DFT results

DD-r²SCANH run on ordered Mg0.5Zn0.5Sc2O4 in R3m, #160, neutral V_Sc (6-fold site), 28-atom host supercell (remark: doubtful) finished: theoretical widest gap near the Fermi level = 2.912 eV
HSE run on CaPb2Te3 (10-10) surface in P-3m1, #164, film thickness 11.8 Å finished: electron affinity = 3.84 eV
r²SCAN+D3(BJ)-ATM run on CdI2 in R-3m, #166, nanosheet, number of layers: 1 finished: cleavage energy = 0.16 J/m2
optB86b-vdW run on VSn3S4Te4 in P3m1, Sb substituting for S (site 4 of 4), 1 in 12 (remark: doubtful: it includes the strain energy of another functional's geometry) finished: substitution energy = 1.63 eV